First-principles data

crystal; symmetry; case; observed; functional; remark; result
tetragonal RbKBrI; P4/mmm; (110) face, 3.5 Å thick layer; -; PBE+D3(BJ); -; ionization energy 5.6 eV
LiAlBr4; Cmmm; neutral Li-on-Al antisite, 48-atom cell; -; revPBE; doubtful: the moment doesn't fit the electron count, so bands are partly filled on this k-mesh; "total spin magnetic moment of the cell 1.177 μB; max. atomic spin moment ms 0.099 μB"
cubic ReSTe; F-43m; -; -; RPBE; doubtful: it includes the strain energy of another functional's geometry; formation energy -0.3 eV atom⁻¹
cubic rhenium trioxide; -; neutral oxygen vacancy, 32 atoms per supercell; -; r2SCAN; doubtful; density of states within about 0.4 eV of the Fermi energy 0.316 states/eV per atom
trigonal HgZnSe2; P3m1; bismuth-for-selenium substitution (next to 3 Hg and 1 Zn), substituted fraction x = 1/16; -; r2SCAN; -; substitution energy E_sub 1.9 eV
SnGeSi14; P-4m2; neutral Sn-on-Si antisite (site 1 of 4), 32-atom cell; -; r2SCAN; -; "average displacement of first-nearest-neighbor atoms away from the defect site 0.169 Å; maximum change in position of a host atom 0.171 Å"
ε-Au3In; -; (100) face, 4.7 Å thick layer; -; PBE; -; E_vac − EF 4.5 eV
cubic molybdenum(VI) oxide (MoO3); Pm-3m; -; -; optB88-vdW; doubtful; density of states within about 0.4 eV of the Fermi energy 0.202 states/eV per atom
cubic potassium (K); Im-3m; (001) face, 10.4 Å thick layer; K (Im-3m): work function = 2.2 eV (photoelectric); PBEsol; -; E_vac − EF 2.3 eV
trigonal MgGe2Br6; P-3m1; antimony-for-germanium substitution, substituted fraction x = 1/8; -; rVV10; -; "a-axis lattice constant 4.026 Å; c lattice constant 18.89 Å; average bond length at the dopant site (6 nearest neighbors) 2.958 Å; ΔV_atom/V_atom 1.565 %"
monoclinic NaLi3H8N4; C2; -; -; PET-OMAD-S (machine-learned potential); -; largest normal-mode wavenumber at the simulation cell's Brillouin-zone center 3392 cm^-1
L10 PdPt; P4/mmm; -; -; r2SCAN; -; "Voigt–Reuss–Hill shear modulus 58.84 GPa; VRH-averaged elastic modulus E 162.8 GPa; Poisson's ratio from the Hill-averaged bulk and shear moduli 0.383; aggregate compressional wave velocity VP 4.327 km/s; speed of sound (shear waves, polycrystal) 1.883 km/s; ΘD (elastic) 256.3 K"
K2GeAs2; Ibam; neutral Ge vacancy, 30-atom cell; -; PBE; -; "total spin magnetic moment of the cell 4 μB; max. atomic spin moment ms 0.317 μB"
chalcopyrite cadmium germanium arsenide; -; (110) face, 8.4 Å thick layer; -; PW91; -; ionization energy 4.9 eV
tetragonal PbSiGe2; P-4m2; gallium-for-silicon substitution, substituted fraction x = 1/8; -; LDA; doubtful: it includes the strain energy of another functional's geometry; substitution energy E_sub -0.3 eV
Bi2Sb4Se6Te3; C2/m; sheet, 1 layer; -; r²SCAN+D3(BJ); -; E_vac − E_CBM 4.6 eV
rocksalt tantalum carbide; -; -; -; PBE; -; density of states within about 0.4 eV of the Fermi energy 0.303 states/eV per atom
monoclinic HfTiSe4; C2/m; -; -; LDA; doubtful: it includes the strain energy of another functional's geometry; formation energy -1.2 eV atom⁻¹
cubic PdPt3; Pm-3m; -; -; PBE; -; formation energy 0.0 eV atom⁻¹
monoclinic Hf6CN5; C2/m; (100) face, 20.3 Å thick layer; -; PET-OMat-S (machine-learned potential); -; surface energy per unit area 1.0 J m⁻²
trigonal In4GaAlN6; P3m1; neutral nitrogen vacancy (site 2 of 6), 36 atoms per supercell; -; PBEsol; -; "calculated widest DOS gap near the Fermi level EF 0.569 eV; calculated energy gap between occupied and unoccupied states 0.000 eV"
ZrCoBi; F-43m; neutral Bi-on-Zr antisite, 48-atom cell; -; RPBE; doubtful: the moment doesn't fit the electron count, so bands are partly filled on this k-mesh; "calculated widest DOS gap near the Fermi level EF 0.674 eV; calculated energy gap between occupied and unoccupied states 0.000 eV"
trigonal Ga2AlP2As; P3m1; -; -; PBE+D3(BJ); -; "calculated widest DOS gap near the Fermi level EF 1.333 eV; calculated energy gap between occupied and unoccupied states 1.333 eV"
rhombohedral TiCrCN; R3m; -; -; PBE; not the ground state; "density of states within about 0.4 eV of the Fermi energy 0.589 states/eV per atom; spin polarization near EF 38.35 %; max. atomic spin moment ms 1.932 μB"